DFT results

Q: What does r²SCAN+rVV10, harmonic give for Na₂PtTe₂ in Cmc2₁, orthorhombic?
A: The square root of the one-axis MSD of tellurium atoms at 298 K from vdW-corrected r²SCAN is 0.1273 Å.

Q: What does r²SCAN+rVV10, harmonic give for Nd5AlTe4 in I4/m?
A: The square root of the one-axis MSD of tellurium atoms at 298 K from vdW-corrected r²SCAN is 0.0949 Å.

Task: estimate the r²SCAN+rVV10, harmonic result for Cd₃ZnTe₄ in P4̄3m, cubic.
Answer: square root of the one-axis MSD of tellurium atoms at 298 K from vdW-corrected r²SCAN 0.1251 Å

Q: What does r²SCAN+rVV10, harmonic give for HgZn₃Te₄ in Pmn2₁, orthorhombic?
A: The square root of the one-axis MSD of tellurium atoms at 298 K from vdW-corrected r²SCAN is 0.1137 Å.